DFT results

amorphous InGaZnO4 of low density (4.75 g/cm³), 11 non-hydroxyl O atoms (those within 4 Å of the defect) at interstitial H (charge +1; as a hydroxyl; nearest metals Ga at 2.6 Å, In at 2.8 Å, Ga at 2.9 Å, Zn at 3.0 Å and Zn at 3.4 Å) | r²SCAN (remark: not checked against measurements; a learned potential made the glass; without the cell's charged background, about 0.2 eV higher per unit of positive charge) | average O 1s XPS binding-energy shift (initial-state approximation, referenced to the same atoms without the defect) 0.22 eV
In-Ga-Zn oxide (amorphous, 1:1:2 metal atomic ratio), 19 O atoms (those within 4 Å of the defect) at an O vacancy holding one H (charge -1; as H on metal; the missing O was bonded to 2 Ga and 1 Zn; nearest metals In at 1.8 Å, Zn at 2.1 Å, Ga at 2.7 Å, In at 3.0 Å and Ga at 3.1 Å) | r²SCAN (remark: not checked against measurements; a learned potential made the glass; it may ionize in a larger cell; metals trap two of the electrons, and in HSE06 such forms are almost never as stable as charge +1; without the cell's charged background, about 0.2 eV higher per unit of positive charge) | average O 1s XPS binding-energy shift (initial-state approximation, referenced to the same atoms without the defect) -0.09 eV